Computed values

TiV2 (I4/mmm) was studied in DFT-r2SCAN, where its density of states within about 0.2 eV of the Fermi level equals 1.421 states/eV per atom and its mean Fermi velocity equals 2.836 10⁵ m/s.
Within N12, a (110)-oriented Sc₂NbZn surface (P4/mmm) (4.3 Å slab) is found to have a density of states within about 0.2 eV of the Fermi level of 1.052 states/eV per atom.
Within DFT-r2SCAN, Hf₂Nb₂C₃ (C2/m) is found to have a density of states within about 0.2 eV of the Fermi level of 0.297 states/eV per atom.
A sheet of NiTe (nickel monotelluride) (R3m) (2L) was studied in r²SCAN+rVV10+SOC, where its density of states within about 0.2 eV of the Fermi level equals 0.732 states/eV per atom.
Within DFT-r2SCAN, the (111) surface of Co8N (Fm-3m) (12.3 Å film) is found to have a density of states within about 0.2 eV of the Fermi level of 0.791 states/eV per atom, a spin polarisation near the Fermi level of -69.11 % and a largest spin moment on one atom of 2.089 μB.
AlY (Pm-3m) was studied in DFT-r2SCAN, where its density of states within about 0.2 eV of the Fermi level equals 0.308 states/eV per atom and its mean Fermi velocity equals 6.061 10⁵ m/s.
Within DFT-r2SCAN, the (110) surface of TaNb3Ti2C6 (C2/m) (8.9 Å film) is found to have a density of states within about 0.2 eV of the Fermi level of 0.284 states/eV per atom.
Within optB88-vdW, a (112̄0)-oriented Ti₄CuAl₃ surface (R3m) (4.3 Å slab) is found to have a density of states within about 0.2 eV of the Fermi level of 1.138 states/eV per atom.
W (Pm-3n) was studied in DFT-HSE06 (remark: doubtful), where its density of states within about 0.2 eV of the Fermi level equals 0.239 states/eV per atom.
Within WC, a (110)-oriented YbGa surface (Pm3̄m) (5.0 Å slab) (remark: doubtful) is found to have a density of states within about 0.2 eV of the Fermi level of 2.741 states/eV per atom.
The (001) surface of Ba3Au4Cu2 (C2/m) (8.7 Å film) was studied in DFT-PBEsol (remark: doubtful), where its density of states within about 0.2 eV of the Fermi level equals 0.338 states/eV per atom.
Within DFT-HSE06, SrPdSb (I4₁md) is found to have a density of states within about 0.2 eV of the Fermi level of 0.340 states/eV per atom.
The (11-20) surface of Ge3C (R-3m) (9.1 Å film) was studied in DFT-HSE06, where its density of states within about 0.2 eV of the Fermi level equals 0.253 states/eV per atom.
Within DFT-HSE06, the (110) surface of Ti3V (Cmcm) (10.8 Å film) is found to have a density of states within about 0.2 eV of the Fermi level of 0.674 states/eV per atom.
Within DFT-PBEsol, a (101̄0)-oriented MgSc₂Pd₃ surface (P3̄m1) (7.9 Å slab) is found to have a density of states within about 0.2 eV of the Fermi level of 0.710 states/eV per atom.
Within r²SCAN+SOC, a (010)-oriented BaPt₂GeBi surface (P2₁/m) (9.3 Å slab) is found to have a density of states within about 0.2 eV of the Fermi level of 0.479 states/eV per atom.
Y₂Ni₂Se (R3̄m) was studied in DFT-PBEsol, where its density of states within about 0.2 eV of the Fermi level equals 0.841 states/eV per atom, its spin polarisation near the Fermi level equals -11.95 %, its shear modulus (Hill average) equals 36.55 GPa, its Young's modulus (Hill average) equals 97.11 GPa, its elastic constant C11 equals 151.9 GPa and its elastic constant C12 equals 80.31 GPa.
Within DFT-PBEsol, the (110) surface of AgSn4Se5 (I4/m) (13.0 Å film) is found to have a density of states within about 0.2 eV of the Fermi level of 0.379 states/eV per atom.
a (100)-oriented Sc₂Co₂Si surface (Immm) (5.6 Å slab) was studied in DFT-PBEsol, where its density of states within about 0.2 eV of the Fermi level equals 0.911 states/eV per atom.
Within DFT-r2SCAN, a (112̄0)-oriented In₅Te₂Se₂S surface (R3m) (4.2 Å slab) is found to have a density of states within about 0.2 eV of the Fermi level of 0.129 states/eV per atom.
The (110) surface of Mg4AgIn5 (P4/mmm) (4.5 Å film) was studied in HSE03 (remark: doubtful), where its density of states within about 0.2 eV of the Fermi level equals 0.427 states/eV per atom.
a (100)-oriented VCr₂Mn surface (I4/mmm) (8.0 Å slab) was studied in DFT-PBEsol, where its density of states within about 0.2 eV of the Fermi level equals 1.115 states/eV per atom.
Within MS1, the (0001) surface of Pd2Ag7 (P-31m) (20.8 Å film) is found to have a density of states within about 0.2 eV of the Fermi level of 0.322 states/eV per atom.
W₇Ag (Cmmm) was studied in DFT-r2SCAN, where its density of states within about 0.2 eV of the Fermi level equals 0.455 states/eV per atom.
Within DFT-r2SCAN, a (10-10) film of Sc₃RhCu₂ (≈8-Å-thick layer, film plane {211} in the underlying cubic frame, outermost Cu exchanged for Ni) is found to have a density of states within about 0.2 eV of the Fermi level of 0.787 states/eV per atom.
a (100)-oriented Mg₈In₃ surface (C2/m) (14.4 Å slab) was studied in DFT-r2SCAN, where its density of states within about 0.2 eV of the Fermi level equals 0.399 states/eV per atom.
a (110)-oriented PuIn surface (P4/mmm) (8.8 Å slab) was studied in DFT-PBEsol, where its density of states within about 0.2 eV of the Fermi level equals 3.472 states/eV per atom, its spin polarisation near the Fermi level equals 81.95 % and its largest spin moment on one atom equals 5.237 μB.
a (100)-oriented CaScSe₂ surface (P4/nmm) (9.9 Å slab) was studied in r²SCAN+rVV10 (remark: doubtful), where its density of states within about 0.2 eV of the Fermi level equals 0.611 states/eV per atom.
Within rMS-RPBEl, a (110)-oriented Ta₂Ru₃ surface (I4/mmm) (6.7 Å slab) is found to have a density of states within about 0.2 eV of the Fermi level of 1.150 states/eV per atom.
a (112̄0)-oriented TaNbC₂ surface (R3m) (9.3 Å slab) was studied in DFT-r2SCAN, where its density of states within about 0.2 eV of the Fermi level equals 0.302 states/eV per atom.
Co4PdNi3 (C2/m) was studied in DFT-r2SCAN, where its density of states within about 0.2 eV of the Fermi level equals 0.942 states/eV per atom, its spin polarisation near the Fermi level equals -70.31 % and its largest spin moment on one atom equals 2.030 μB.
Within HSEsol, a (100)-oriented MoSn₅ surface (I4/mcm) (3.6 Å slab) is found to have a density of states within about 0.2 eV of the Fermi level of 0.645 states/eV per atom.